Ta_2 on Si(111) terminated with 1 ML CH3, counted as one CH3 per top Si atom, best structure from the search, no reaction with the substrate by HSE06+D3(BJ)//r2SCAN+rVV10 (remark: the same calculation in r2SCAN+rVV10 missed its lab check; rests on an intact structure that is metastable against reacting with the surface; a lower structure may have been missed) → per-atom atomization energy of the supported cluster, to free atoms and the bare surface 2.37 eV